Simulation summary

Pt6Ni5Si [Cmmm] by DFT-r2SCAN => net magnetic moment μ 0.46 μB per atom
NiCoRhIr [R3m, rhombohedral] by HISS => net magnetic moment μ 1.19 μB per atom
(11-20)-oriented OsBaF6 surface [R-3m, rhombohedral], d_slab = 3.8 Å by DFT-PBEsol => net magnetic moment μ 0.25 μB per atom
Ni2PtFe4Mn [Cm, monoclinic] by DFT (LDA) => net magnetic moment μ 1.86 μB per atom
(110)-oriented full-Heusler Co2TiGe surface, d_slab = 8.2 Å by DFT (LDA) => net magnetic moment μ 0.00 μB per atom
CrSeBr [Pmmn] by DFT-HSE06 => net magnetic moment μ 1.00 μB per atom
(110)-oriented PtCoIr2 surface [P4mm, tetragonal], d_slab = 3.8 Å by DFT-r2SCAN => net magnetic moment μ 0.58 μB per atom
TiCo3Al2 [P4/mmm] by OFR2 => net magnetic moment μ 0.20 μB per atom
Pr2O2Te (praseodymium oxytelluride) [I4/mmm, tetragonal], (101)-oriented surface, d_slab = 3.8 Å by DFT-r2SCAN => net magnetic moment μ 0.80 μB per atom
(001)-oriented RhU2C2 surface [I4/mmm, tetragonal], d_slab = 18.5 Å by PBEsol+SOC (remark: doubtful) => net magnetic moment μ 0.26 μB per atom
DyVO4 [I41/amd], (110) surface, 5.0 Å film by DFT-PBEsol => net magnetic moment μ 0.83 μB per atom
IrMnCrSi, (110) slab, ~8 Å thick, outermost Cr replaced by Nb by DFT-PBEsol (remark: doubtful) => net magnetic moment μ 0.49 μB per atom
(11-20)-oriented CrTl2NaCl6 surface [P-3m1, trigonal], d_slab = 13.8 Å by AM05 => net magnetic moment μ 0.30 μB per atom
(101)-oriented MnGe2 surface [I4/mcm, tetragonal], d_slab = 13.2 Å by r²SCAN+rVV10 => net magnetic moment μ 0.83 μB per atom
Rh3Co3Mn2Ti8 [I4/mmm, tetragonal] by DFT-r2SCAN (remark: doubtful) => net magnetic moment μ 0.22 μB per atom
Sr2MnO3Cl [P4/nmm], (100) surface, 3.9 Å film by DFT-HSE06 => net magnetic moment μ 0.57 μB per atom
(010)-oriented NiFeTi4 surface [Cmmm, orthorhombic], d_slab = 14.3 Å by DFT (LDA) => net magnetic moment μ 0.00 μB per atom
ErPd2Sn, (110) film, about 9 Å thick by DFT-PBEsol (remark: doubtful) => net magnetic moment μ 0.63 μB per atom
Nd2CN2O2 [P-3m1, trigonal] by v2-sregTM => net magnetic moment μ 0.86 μB per atom
(001)-oriented GaNi8Pt2 surface [C2/m, monoclinic], d_slab = 10.9 Å by DFT-HSE06 => net magnetic moment μ 0.65 μB per atom
(110)-oriented ZnCoRhTa surface [F-43m, cubic], d_slab = 6.4 Å by DFT-HSE06 => net magnetic moment μ 0.24 μB per atom
Ti3MoCo2 [Cmmm] by DFT-PBEsol => net magnetic moment μ 0.05 μB per atom
Hf5MnFe4 [P4/mmm], (110) surface, 8.8 Å film by DFT-HSE06 => net magnetic moment μ 0.68 μB per atom
(100)-oriented Ni6Ir2Mn surface [P-1, triclinic], d_slab = 8.6 Å by TASK (remark: not the ground state) => net magnetic moment μ 1.21 μB per atom